compound; symmetry; functional; result
Rb2FeSbF6; I4/mmm; r²SCAN+U; electron band mass 19.00 m_e
Mn-Fe compound MnFe3; P63/mmc; r²SCAN; bulk elastic modulus 141 GPa